DFT results

hybrid DFT (HSE06) predicts that Fr2AsIBr4 [I4mm] (fixed Fr2PIBr4 cell) has a computed smallest direct gap of 3.436 eV.